Formula & System & Method & Remark & Result \\
\hline
m-Hf0.5Zr0.5O2 (110) slab in vacuum (P21/c, 8 cation layers) & interleaved Hf and Zr planes, top and bottom surfaces each with 1 HCl adsorbed per 38 Å² cell & LDA on r²SCAN+rVV10 geometries & not checked against measurements & surface energy (mean of both faces, relative to the crystal and free HCl at 0 K) 0.62 J m-2; relative energy (references: bulk monoclinic P21/c and free HCl, 0 K) 183.9 meV per cation; E_rel of the parent crystal (reference: bulk monoclinic P21/c) 0.3 meV per cation; energy of adsorption on the initially bare film, per HCl (negative when energetically favoured) -2.439 eV \\
unsupported (010) nanosheet of 9 cation layers taken from the θ polymorph of Al2O3 (C2/m) & indices in the a, b, c = 11.8, 2.9, 5.6 Å setting, adsorbate-free & one-shot HSE06 on r²SCAN+rVV10 orbitals and geometries & not checked against measurements & surface energy (mean of both faces) 1.72 J m-2; ΔE vs. bulk α (corundum, R-3c) 427.9 meV per cation \\